Q: What does r²SCAN+D3(BJ)-ATM give for C6H4Br2O2S (Pc, no. 7) (-1% equibiaxial strain in (001))?
A: The electron band mass is 1.01 m₀.